Calculated properties

amorphous InGaZnO4, O atom (of a hydroxyl; neighbours Zn at 2.00 Å (which has 4 O), Zn at 2.03 Å (4 O), Zn at 2.04 Å (4 O); H at 0.978 Å; 0.98 Å from the defect) at interstitial H (charge +1; as a hydroxyl; nearest metals Zn at 2.3 Å, Zn at 2.6 Å, Zn at 2.6 Å, Zn at 2.7 Å and Ga at 2.8 Å); r²SCAN (remark: such values missed their lab check; a learned potential made the glass); ¹⁷O quadrupole coupling constant (C_Q): -4.98 MHz; quadrupolar asymmetry parameter η$_{Q}$: 0.33
amorphous In-Ga oxide (In:Ga = 3:1), O atom (bonded to 2 In and 2 Ga; to 1 In and 2 Ga without the defect; 3.97 Å from the defect) at an O vacancy holding one H (charge -1; as H on metal; the missing O was bonded to 2 In and 1 Ga; nearest metals In at 2.0 Å, In at 2.0 Å, In at 3.4 Å, In at 3.4 Å and In at 3.5 Å); r²SCAN (remark: such values missed their lab check; a learned potential made the glass; metals trap two of the electrons, and in HSE06 such forms are almost never as stable as charge +1); ¹⁷O quadrupole coupling constant (C_Q): 2.29 MHz; quadrupolar asymmetry parameter η$_{Q}$: 0.84
amorphous 4:2:3 indium-gallium-zinc oxide, O atom (bonded to 2 In and 1 Ga; 2.87 Å from the defect) at interstitial H (charge +1; as a hydroxyl; nearest metals Zn at 2.3 Å, Zn at 2.4 Å, Zn at 2.8 Å, In at 2.9 Å and Zn at 2.9 Å); LAK on r2SCAN geometries (remark: such values missed their lab check; a learned potential made the glass); ¹⁷O quadrupole coupling constant (C_Q): 3.83 MHz
a-In-Ga-O (cation ratio In:Ga = 2:1), O atom (bonded to 4 In; 3.18 Å from the defect) at an O vacancy holding one H (charge -1; as H on metal; the missing O was bonded to 2 In and 1 Ga; nearest metals In at 1.4 Å, In at 1.9 Å, Ga at 2.2 Å, In at 3.4 Å and In at 3.4 Å); LAK on r2SCAN geometries (remark: such values missed their lab check; a learned potential made the glass; metals trap two of the electrons, and in HSE06 such forms are almost never as stable as charge +1); ¹⁷O quadrupole coupling constant (C_Q): 1.67 MHz
amorphous 3:1:2 indium-gallium-zinc oxide, O atom (bonded to 1 In and 3 Zn at 1.91 to 2.28 Å), defect-free, quenched sample 2; LAK on r2SCAN geometries (remark: such values missed their lab check; a learned potential made the glass; the sign means little, as η is near 1); ¹⁷O quadrupole coupling constant (C_Q): -2.12 MHz
amorphous In-Ga-Zn oxide (In:Ga:Zn = 1:3:2), O atom (bonded to 3 Ga at 1.86 to 1.90 Å), defect-free, quenched sample 3; HSE06 on r2SCAN geometries (remark: such values missed their lab check; a learned potential made the glass); ¹⁷O quadrupole coupling constant (C_Q): 6.10 MHz
a-In-Ga-O (cation ratio In:Ga = 1:2), O atom (bonded to 3 Ga at 1.83 to 2.06 Å), defect-free, quenched sample 2; r²SCAN (remark: such values missed their lab check; a learned potential made the glass); ¹⁷O quadrupole coupling constant (C_Q): 5.12 MHz; quadrupolar asymmetry parameter η$_{Q}$: 0.36
a-In$_{2}$O$_{3}$, O atom (bonded to 4 In at 2.14 to 2.24 Å), defect-free, quenched sample 1; r2SCAN with semicore states (remark: such values missed their lab check; a learned potential made the glass); ¹⁷O quadrupole coupling constant (C_Q): -1.71 MHz
amorphous 5:1:3 indium-gallium-zinc oxide, O atom (bonded to 3 In; to 3 In and 1 Zn without the defect; 2.15 Å from the defect) at interstitial H (charge -1; as a hydroxyl; nearest metals Zn at 2.6 Å, In at 2.6 Å, Zn at 3.0 Å, In at 3.0 Å and In at 3.2 Å); LAK on r2SCAN geometries (remark: such values missed their lab check; a learned potential made the glass; it may ionize in a larger cell; metals trap two of the electrons, and in HSE06 such forms are almost never as stable as charge +1; includes a lasting rearrangement of the glass); ¹⁷O quadrupole coupling constant (C_Q): 3.27 MHz